DFT results

With r2SCAN+rVV10, we obtain for RbTlCaCl₄ (space group I4mm, No. 107) a calcium electric field gradient (V_zz) of -0.014 ×10²¹ V/m², an electric field gradient asymmetry η at the calcium nucleus of 0.00, a Ca quadrupolar coupling constant C_Q (absolute value) of 0.014 MHz and a maximum calcium nuclear quadrupole resonance (NQR) frequency of 0.003 MHz.
With DFT-r2SCAN, we obtain for Ag₈In₂Ga₃ (space group P2/m, No. 10) an indium electric field gradient (V_zz) of -7.51 ×10²¹ V/m², an electric field gradient asymmetry η at the indium nucleus of 0.44, an In quadrupolar coupling constant C_Q (absolute value) of 140 MHz and a maximum indium nuclear quadrupole resonance (NQR) frequency of 23.0 MHz.
With r2SCAN+rVV10, we obtain for CaAc₄S₇ (space group Cm, No. 8) a calcium electric field gradient (V_zz) of -1.04 ×10²¹ V/m², an electric field gradient asymmetry η at the calcium nucleus of 0.60, a Ca quadrupolar coupling constant C_Q (absolute value) of 1.03 MHz and a maximum calcium nuclear quadrupole resonance (NQR) frequency of 0.212 MHz.
With r2SCAN+rVV10, we obtain for KEuBr₃ (space group Cmcm, No. 63) a potassium electric field gradient (V_zz) of 0.52 ×10²¹ V/m², an electric field gradient asymmetry η at the potassium nucleus of 0.78, a K quadrupolar coupling constant C_Q (absolute value) of 0.758 MHz, a maximum potassium nuclear quadrupole resonance (NQR) frequency of 0.415 MHz, a europium electric field gradient (V_zz) of 2.97 ×10²¹ V/m² and an electric field gradient asymmetry η at the europium nucleus of 0.66.
Calculations on ScMn₆Ge₆ (space group P6/mmm, No. 191) with DFT-r2SCAN yield a scandium electric field gradient (V_zz) of -0.85 ×10²¹ V/m², an electric field gradient asymmetry η at the scandium nucleus of 0.00, a Sc quadrupolar coupling constant C_Q (absolute value) of 4.51 MHz, a maximum scandium nuclear quadrupole resonance (NQR) frequency of 0.967 MHz, a manganese electric field gradient (V_zz) of -4.86 ×10²¹ V/m² and an electric field gradient asymmetry η at the manganese nucleus of 0.66.
With r2SCAN+U+rVV10, we obtain for Fr2CuMoCl6 (space group Fm-3m) a chlorine electric field gradient (V_zz) of 14.8 ×10²¹ V/m², an electric field gradient asymmetry η at the chlorine nucleus of 0.00, a Cl quadrupolar coupling constant C_Q (absolute value) of 29.3 MHz and a maximum chlorine nuclear quadrupole resonance (NQR) frequency of 14.7 MHz.
Calculations on LaAuZn₄ (space group Cmcm, No. 63) with DFT-r2SCAN yield a lanthanum electric field gradient (V_zz) of -10.3 ×10²¹ V/m², an electric field gradient asymmetry η at the lanthanum nucleus of 0.47, a La quadrupolar coupling constant C_Q (absolute value) of 51.2 MHz and a maximum lanthanum nuclear quadrupole resonance (NQR) frequency of 10.7 MHz.
Calculations on C₂₀H₁₁ClN₂O₂ (space group P-1, No. 2) with r2SCAN+rVV10 yield a chlorine electric field gradient (V_zz) of 35.1 ×10²¹ V/m², an electric field gradient asymmetry η at the chlorine nucleus of 0.13, a Cl quadrupolar coupling constant C_Q (absolute value) of 69.4 MHz and a maximum chlorine nuclear quadrupole resonance (NQR) frequency of 34.8 MHz.
With DFT-r2SCAN, we obtain for YPt₂Cu₃ (space group Imm2, No. 44) an yttrium electric field gradient (V_zz) of 2.33 ×10²¹ V/m² and an electric field gradient asymmetry η at the yttrium nucleus of 0.91.
With DFT-r2SCAN, we obtain for Na₂SnH₂F₈ (space group C2/m, No. 12) a hydrogen electric field gradient (V_zz) of 3.12 ×10²¹ V/m², an electric field gradient asymmetry η at the hydrogen nucleus of 0.00, a H quadrupolar coupling constant C_Q (absolute value) of 0.216 MHz and a maximum hydrogen nuclear quadrupole resonance (NQR) frequency of 0.162 MHz.
With DFT-r2SCAN, we obtain for Sc2SeS2 (space group Immm) a scandium electric field gradient (V_zz) of -0.38 ×10²¹ V/m², an electric field gradient asymmetry η at the scandium nucleus of 0.60, a Sc quadrupolar coupling constant C_Q (absolute value) of 2.00 MHz, a maximum scandium nuclear quadrupole resonance (NQR) frequency of 0.412 MHz, a selenium electric field gradient (V_zz) of -6.83 ×10²¹ V/m² and an electric field gradient asymmetry η at the selenium nucleus of 0.42.
With r2SCAN+rVV10, we obtain for Li₃PaTe₄ (space group P2/c, No. 13) a protactinium electric field gradient (V_zz) of 3.31 ×10²¹ V/m² and an electric field gradient asymmetry η at the protactinium nucleus of 0.62.
With r2SCAN+rVV10, we obtain for Cs₂SnI₂Cl₄ (space group I4/mmm, No. 139) a cesium electric field gradient (V_zz) of 2.21 ×10²¹ V/m², an electric field gradient asymmetry η at the cesium nucleus of 0.00, a Cs quadrupolar coupling constant C_Q (absolute value) of 0.183 MHz, a maximum cesium nuclear quadrupole resonance (NQR) frequency of 0.039 MHz, a tin electric field gradient (V_zz) of -3.23 ×10²¹ V/m² and an electric field gradient asymmetry η at the tin nucleus of 0.00.
With r2SCAN+U, we obtain for K₂UBr₂Cl₄ (space group C2/m, No. 12) a potassium electric field gradient (V_zz) of -0.57 ×10²¹ V/m², an electric field gradient asymmetry η at the potassium nucleus of 0.76, a K quadrupolar coupling constant C_Q (absolute value) of 0.831 MHz, a maximum potassium nuclear quadrupole resonance (NQR) frequency of 0.453 MHz, a bromine electric field gradient (V_zz) of 7.12 ×10²¹ V/m² and an electric field gradient asymmetry η at the bromine nucleus of 0.19.
With DFT-r2SCAN, we obtain for antiperovskite Li₃HTe a lithium electric field gradient (V_zz) of -0.06 ×10²¹ V/m², an electric field gradient asymmetry η at the lithium nucleus of 0.00, a Li quadrupolar coupling constant C_Q (absolute value) of 0.058 MHz, a maximum lithium nuclear quadrupole resonance (NQR) frequency of 0.029 MHz, a hydrogen electric field gradient (V_zz) of 0.00 ×10²¹ V/m² and a tellurium electric field gradient (V_zz) of 0.00 ×10²¹ V/m².
With DFT-r2SCAN, we obtain for WMoNiRu (space group Pmmm, No. 47) a nickel electric field gradient (V_zz) of -1.45 ×10²¹ V/m², an electric field gradient asymmetry η at the nickel nucleus of 0.43, a Ni quadrupolar coupling constant C_Q (absolute value) of 5.68 MHz, a maximum nickel nuclear quadrupole resonance (NQR) frequency of 2.92 MHz, a ruthenium electric field gradient (V_zz) of -2.84 ×10²¹ V/m² and an electric field gradient asymmetry η at the ruthenium nucleus of 0.01.
With DFT-r2SCAN, we obtain for Mg4Ir7As6 (space group Im-3m) a magnesium electric field gradient (V_zz) of 3.25 ×10²¹ V/m², an electric field gradient asymmetry η at the magnesium nucleus of 0.00, a Mg quadrupolar coupling constant C_Q (absolute value) of 15.6 MHz, a maximum magnesium nuclear quadrupole resonance (NQR) frequency of 4.69 MHz, an arsenic electric field gradient (V_zz) of -1.31 ×10²¹ V/m² and an electric field gradient asymmetry η at the arsenic nucleus of 0.00.
With DFT-r2SCAN, we obtain for Ca2BeGe2O7 (space group P-421m) a calcium electric field gradient (V_zz) of -2.84 ×10²¹ V/m², an electric field gradient asymmetry η at the calcium nucleus of 0.12, a Ca quadrupolar coupling constant C_Q (absolute value) of 2.81 MHz, a maximum calcium nuclear quadrupole resonance (NQR) frequency of 0.600 MHz, a beryllium electric field gradient (V_zz) of 0.056 ×10²¹ V/m² and an electric field gradient asymmetry η at the beryllium nucleus of 0.00.
With r2SCAN+rVV10, we obtain for CsRb2CdCl5 (space group I4/mcm) a cesium electric field gradient (V_zz) of -3.51 ×10²¹ V/m², an electric field gradient asymmetry η at the cesium nucleus of 0.00, a Cs quadrupolar coupling constant C_Q (absolute value) of 0.291 MHz, a maximum cesium nuclear quadrupole resonance (NQR) frequency of 0.062 MHz, a rubidium electric field gradient (V_zz) of -4.12 ×10²¹ V/m² and an electric field gradient asymmetry η at the rubidium nucleus of 0.09.
With DFT-r2SCAN, we obtain for Mn₂Pd₄AlSn (space group R-3m, No. 166) a manganese electric field gradient (V_zz) of 0.66 ×10²¹ V/m², an electric field gradient asymmetry η at the manganese nucleus of 0.00, a Mn quadrupolar coupling constant C_Q (absolute value) of 5.28 MHz, a maximum manganese nuclear quadrupole resonance (NQR) frequency of 1.58 MHz, an aluminum electric field gradient (V_zz) of -0.33 ×10²¹ V/m² and an electric field gradient asymmetry η at the aluminum nucleus of 0.00.
With r2SCAN+rVV10, we obtain for C7H8N2S (space group P21/c) a sulfur electric field gradient (V_zz) of 16.0 ×10²¹ V/m², an electric field gradient asymmetry η at the sulfur nucleus of 0.45, a S quadrupolar coupling constant C_Q (absolute value) of 26.8 MHz and a maximum sulfur nuclear quadrupole resonance (NQR) frequency of 13.8 MHz.
With r2SCAN+U, we obtain for Ba₂FeNbO₆ (space group P6₃/mmc, No. 194) an iron electric field gradient (V_zz) of -1.04 ×10²¹ V/m², an electric field gradient asymmetry η at the iron nucleus of 0.00, a niobium electric field gradient (V_zz) of 1.71 ×10²¹ V/m², an electric field gradient asymmetry η at the niobium nucleus of 0.01, a Nb quadrupolar coupling constant C_Q (absolute value) of 13.2 MHz and a maximum niobium nuclear quadrupole resonance (NQR) frequency of 2.20 MHz.
With DFT-r2SCAN, we obtain for Ni₆Cu₂Al (space group P4₂/mnm, No. 136) a copper electric field gradient (V_zz) of -1.54 ×10²¹ V/m², an electric field gradient asymmetry η at the copper nucleus of 0.28, a Cu quadrupolar coupling constant C_Q (absolute value) of 8.22 MHz, a maximum copper nuclear quadrupole resonance (NQR) frequency of 4.16 MHz, an aluminum electric field gradient (V_zz) of -0.61 ×10²¹ V/m² and an electric field gradient asymmetry η at the aluminum nucleus of 0.26.
Calculations on D019 Mg₃Sn with DFT-r2SCAN yield a magnesium electric field gradient (V_zz) of -0.36 ×10²¹ V/m², an electric field gradient asymmetry η at the magnesium nucleus of 0.13, a Mg quadrupolar coupling constant C_Q (absolute value) of 1.71 MHz, a maximum magnesium nuclear quadrupole resonance (NQR) frequency of 0.512 MHz, a tin electric field gradient (V_zz) of 1.93 ×10²¹ V/m² and an electric field gradient asymmetry η at the tin nucleus of 0.00.
With DFT-r2SCAN, we obtain for ZrTiMn2 (space group P4/mmm) a zirconium electric field gradient (V_zz) of -6.40 ×10²¹ V/m², an electric field gradient asymmetry η at the zirconium nucleus of 0.00, a Zr quadrupolar coupling constant C_Q (absolute value) of 27.2 MHz, a maximum zirconium nuclear quadrupole resonance (NQR) frequency of 8.17 MHz, a titanium electric field gradient (V_zz) of 1.88 ×10²¹ V/m² and an electric field gradient asymmetry η at the titanium nucleus of 0.00.
Calculations on Nb3IrN (space group Cmcm) with DFT-r2SCAN yield a nitrogen electric field gradient (V_zz) of 0.60 ×10²¹ V/m², an electric field gradient asymmetry η at the nitrogen nucleus of 0.67, a N quadrupolar coupling constant C_Q (absolute value) of 0.296 MHz and a maximum nitrogen nuclear quadrupole resonance (NQR) frequency of 0.271 MHz.
Calculations on FeRhPdPt (space group I-4m2, No. 119) with DFT-r2SCAN yield an iron electric field gradient (V_zz) of -1.13 ×10²¹ V/m², an electric field gradient asymmetry η at the iron nucleus of 0.00, a rhodium electric field gradient (V_zz) of -3.82 ×10²¹ V/m², an electric field gradient asymmetry η at the rhodium nucleus of 0.00, a palladium electric field gradient (V_zz) of 1.50 ×10²¹ V/m² and an electric field gradient asymmetry η at the palladium nucleus of 0.00.
Calculations on Ag₆Zn₅Sn (space group P2/m, No. 10) with DFT-r2SCAN yield a tin electric field gradient (V_zz) of -5.48 ×10²¹ V/m² and an electric field gradient asymmetry η at the tin nucleus of 0.24.
Calculations on Ba₄Cu₂Sc₂O₉ (space group Fmmm, No. 69) with r2SCAN+U yield a barium electric field gradient (V_zz) of 10.1 ×10²¹ V/m², an electric field gradient asymmetry η at the barium nucleus of 0.91, a Ba quadrupolar coupling constant C_Q (absolute value) of 57.5 MHz, a maximum barium nuclear quadrupole resonance (NQR) frequency of 32.5 MHz, a copper electric field gradient (V_zz) of 7.44 ×10²¹ V/m² and an electric field gradient asymmetry η at the copper nucleus of 0.56.
With DFT-r2SCAN, we obtain for Hf₄FeCo (space group I422, No. 97) a cobalt electric field gradient (V_zz) of -3.52 ×10²¹ V/m², an electric field gradient asymmetry η at the cobalt nucleus of 0.08, a Co quadrupolar coupling constant C_Q (absolute value) of 35.7 MHz and a maximum cobalt nuclear quadrupole resonance (NQR) frequency of 7.64 MHz.
With r2SCAN+rVV10, we obtain for Sr2GaGeTe5 (space group Cmc21) a gallium electric field gradient (V_zz) of 2.57 ×10²¹ V/m², an electric field gradient asymmetry η at the gallium nucleus of 0.68, a Ga quadrupolar coupling constant C_Q (absolute value) of 10.6 MHz, a maximum gallium nuclear quadrupole resonance (NQR) frequency of 5.71 MHz, a germanium electric field gradient (V_zz) of -5.34 ×10²¹ V/m² and an electric field gradient asymmetry η at the germanium nucleus of 0.22.
Calculations on LaRhPdSnAs (space group P4/nmm, No. 129) with DFT-r2SCAN yield an arsenic electric field gradient (V_zz) of -7.15 ×10²¹ V/m², an electric field gradient asymmetry η at the arsenic nucleus of 0.00, an As quadrupolar coupling constant C_Q (absolute value) of 53.8 MHz and a maximum arsenic nuclear quadrupole resonance (NQR) frequency of 26.9 MHz.